First-principles data

Q: What does DFT-PBE give for InAlO3 (C2/m)?
A: The conduction-band effective mass is 0.25 m_0.

Task: estimate the DFT (LDA) result for ScInCS (P3m1, no. 156).
Answer: conduction-band effective mass 1.28 m_0